First-principles data

Q: What does optB86b-vdW give for C1 N2 Ta2 Ti1 (P3m1) (same cell size and shape as TiW2CN2)?
A: The density of states within about 0.2 eV of the Fermi level is 0.512 states/eV per atom, the spin polarisation near the Fermi level is 7.39 % and the largest spin moment on one atom is 0.388 μB.